Computed values

LDA run on AlBP2 (R3m) finished: mean atomic volume = 15.6 Å3/atom
rigid-ion Morse (force field) run on SnSi₂O₆ (C2, monoclinic), (001)-plane biaxial strain: -2.25% finished: mean atomic volume = 14.2 Å3/atom